Computed values

Crystal, System, Theory, Remark, Result
amorphous In-Ga-Zn oxide (In:Ga:Zn = 2:1:2), "Ga atom (neighbours O at 1.88, 1.88 and 1.90 Å; H at 1.57 Å; nearest metal In at 2.98 Å; 1.57 Å from the defect) at an O vacancy holding one H (charge +1; as H on metal; the missing O was bonded to 3 In and 1 Ga; nearest metals Ga at 1.8 Å, In at 2.4 Å, In at 2.5 Å, In at 2.5 Å and Ga at 3.6 Å)", HSE06 on r²SCAN geometries, such values missed their lab check; a learned potential made the glass, quadrupole coupling C_Q of ⁷¹Ga -17.5 MHz; field-gradient asymmetry η 0.48
low-density amorphous InGaZnO4 (5.24 g/cm³), "Ga atom (bonded to 4 O at 1.81 to 1.90 Å), defect-free, quenched sample 5", LAK on r²SCAN geometries, such values missed their lab check; a learned potential made the glass, quadrupole coupling C_Q of ⁷¹Ga -21.7 MHz
amorphous In-Ga-Zn oxide (In:Ga:Zn = 1:1:2), "Ga atom (bonded to 5 O; 3.73 Å from the defect) at interstitial H (charge +1; as a hydroxyl; nearest metals Zn at 2.2 Å, Zn at 2.5 Å, Zn at 2.5 Å, In at 2.7 Å and Zn at 3.1 Å)", HSE06 on r²SCAN geometries, "such values missed their lab check; a learned potential made the glass; the sign means little, as η is near 1", quadrupole coupling C_Q of ⁷¹Ga -19.4 MHz
amorphous In-Ga-O with In:Ga = 1:5, "Ga atom (bonded to 4 O; 3.84 Å from the defect) at an O vacancy holding one H (charge +1; as H on metal; the missing O was bonded to 1 In and 2 Ga; nearest metals Ga at 1.8 Å, In at 2.2 Å, Ga at 2.3 Å, Ga at 3.4 Å and Ga at 3.7 Å)", r²SCAN, such values missed their lab check; a learned potential made the glass, quadrupole coupling C_Q of ⁷¹Ga 13.8 MHz; field-gradient asymmetry η 0.46